DFT results

Formula  System  Theory  Remark  Result
AlH2I* → AlHI* + H* on Al/Cu-terminated η2-CuAl(001) (axes b < c < a)  -  r2SCAN+rVV10//rev-vdW-DF2  this method puts whole depositions too far uphill  reaction energy with each species adsorbed separately 0.21 eV
the reaction SiH3Cl* → SiH2Cl* + H* on Si-terminated IrSi(011) (axes b < a < c) precovered with 2.5 CH2CHCH2 per nm²  1.57 nm² cell  RPBE//rev-vdW-DF2  not checked against measurements  reaction energy with each species adsorbed separately -1.37 eV
reaction ZrCl* + H* → Zr* + HCl* on Al-terminated D023-ZrAl3(110)  -  r2SCAN+rVV10//rev-vdW-DF2  this method puts whole depositions too far uphill  reaction energy with each species adsorbed separately 2.75 eV
surface reaction Al(N(CH3)2)3Cl(ads) → Al(N(CH3)2)2Cl(ads) + N(CH3)2(ads) on aluminum-terminated Ni2Al3(10-11)  -  r2SCAN+rVV10//rev-vdW-DF2  this method puts whole depositions too far uphill  reaction energy with each species adsorbed separately -0.93 eV
surface reaction Hf(NH)Br3_ads → HfBr3_ads + NH_ads at the Hf/N-terminated (100) surface of HfN  -  rev-vdW-DF2  this method puts whole depositions too far uphill  reaction energy with each species adsorbed separately 2.29 eV
reaction cyclo[CH(SiCl2)CHCHCHCH]* → cyclo[CH(SiCl)CHCHCHCH]* + Cl* on Mo/Si-terminated tetragonal MoSi2(110)  -  RPBE//rev-vdW-DF2  not checked against measurements  reaction energy with each species adsorbed separately -0.09 eV
NH2/NH-terminated β-Si3N4(0001) (6.0 NH2/nm², 6.0 NH/nm²)  etch step (*N)2(*NH)Hf(NH2) + HF(g) → (*N)2(*NH)HfF + NH3(g) (HF replacing NH2; Hf in place of the reacting Si atom; the site also has a dative bond to *NH), A_cell = 1.50 nm²  r2SCAN+rVV10  not checked against measurements  energy of the separated products relative to the separated reactants -1.38 eV; reaction energy from separated reactants to adsorbed products -1.85 eV; desorption energy E_des of the volatile product 0.46 eV
CH3OH* → CH2OH* + H* on Ir(111) precovered with 2.9 PF3/nm²  slab cell with a surface area of 1.03 nm²  RPBE//rev-vdW-DF2  not checked against measurements  reaction energy with each species adsorbed separately 0.01 eV
the reaction RhCp(CO)2* + H* → Rh(CO)2* + CpH* on Rh(100)  -  RPBE//rev-vdW-DF2  this method puts whole depositions too far uphill; an adsorbate's ring lies on the surface, and has nearly left its metal  reaction energy with each species adsorbed separately -0.45 eV
amorphous Zr2Al2O7  reaction Zr-O + H2 → Zr-H + H-O of one molecule with one Zr-O bond, lowest found in a search over such bonds  r2SCAN+rVV10  this method missed its lab check on reaction energies; a learned potential made the glass; the search is unsure in glasses with a metal; the attacked bond doesn't fully break  reaction energy relative to the gas-phase molecule and the pristine glass (negative = exothermic) 0.53 eV
amorphous SiO2 with an areal OH density of 4.1 groups/nm²  reaction O-H* + O-WCl5* → (O)2WCl4* + HCl (later ligand exchange; following O-H* + WCl6 → O-WCl5* + HCl; the grafted W is bonded to one O of the surface), in-plane supercell area 1.45 nm²  rev-vdW-DF2//r2SCAN+rVV10  not checked against measurements; may be largely strain; one patch of a glass that a learned potential made  reaction energy with products at infinite separation 0.72 eV; ΔEr to the adsorbed product state, prior to desorption 0.49 eV; desorption energy E_des (gaseous product) 0.24 eV
reaction Hf(CH3NCH2)(N(CH3)2)3* → Hf(N(CH3)2)3* + CH3NCH2* on Si-terminated HfSi(210) (axes b < c < a)  -  r2SCAN+rVV10//rev-vdW-DF2  this method puts whole depositions too far uphill  reaction energy with each species adsorbed separately -0.04 eV